Task: estimate the TPSS result for Mg$_6$GeO$_8$ (#225).
Answer: hole effective mass (harmonic mean over directions) 1.098 m_0